Calculated properties

formula & case & method & remark & thermodynamic threshold energy at 0 K [eV] \\
\hline
the gas-phase dissociative ionization e⁻ + W(CO)4(NH3) → W(CO)4 + NH3⁺ + 2 e⁻ & - & B2GP-PLYP-D3(BJ)//ωB97X-D3(BJ) & not checked against measurements & 11.67 \\
dissociative (e,2e) reaction of gas-phase VO(OH) leading to neutral V(OH) and the O⁺ ion & - & ωB97M-V//ωB97X-D3(BJ) & not checked against measurements & 20.11 \\
reaction SnH$_{3}$F(g) + e⁻ → SnH$_{3}$(g) + F⁻(g) & - & B2GP-PLYP-D3(BJ)//ωB97X-D3(BJ) & not checked against measurements & 1.64 \\
gas-phase dissociative ionization e⁻ + MeSO3H → CH3SO3 + H⁺ + 2 e⁻ & parent molecule: methanesulfonic acid & PBE0-D3(BJ)//ωB97X-D3(BJ) & not checked against measurements & 17.99 \\
dissociative electron capture by CH$_{2}$OH in the gas phase giving CH$_{2}$ + OH⁻ & parent molecule: hydroxymethyl radical & r²SCAN-D4//ωB97X-D3(BJ) & not checked against measurements & 2.77 \\
the gas-phase dissociative ionization e⁻ + VCl2 → VCl + Cl⁺ + 2 e⁻ & - & PBE0-D3(BJ)//ωB97X-D3(BJ) & not checked against measurements & 17.68 \\
the gas-phase dissociative ionization e⁻ + Mo(NtBu)2(OH) → Mo(NtBu)2⁺ + OH + 2 e⁻ & - & r²SCAN-D4//ωB97X-D3(BJ) & not checked against measurements & 10.91 \\
the gas-phase ion-pair formation e⁻ + SnF4(OMe2) → SnF4⁻ + Me2O⁺ + e⁻ & - & ωB97M-V//ωB97X-D3(BJ) & not checked against measurements & 8.18 \\
Br⁻ formation via the gas-phase ion-pair process RhBr + e → Br⁻ + Rh⁺ + e & - & B2GP-PLYP-D3(BJ)//ωB97X-D3(BJ) & not checked against measurements; an atom's spin-orbit lowering may be too small & 7.23 \\
gas-phase AlH$_{3}$⁺ production via e⁻ + AlH$_{3}$(OH$_{2}$) → AlH$_{3}$⁺ + H$_{2}$O + 2e⁻ & - & ωB97M-V//ωB97X-D3(BJ) & not checked against measurements & 11.12 \\
dissociative (e,2e) reaction of gas-phase CFClBrI leading to neutral CFBrI and the Cl⁺ ion & - & r²SCAN-D4//ωB97X-D3(BJ) & - & 16.01 \\
gas-phase dissociative ionization e⁻ + MgH(vinyl) → Mg(vinyl)⁺ + H + 2 e⁻ & - & PBE0-D3(BJ)//ωB97X-D3(BJ) & not checked against measurements & 9.55 \\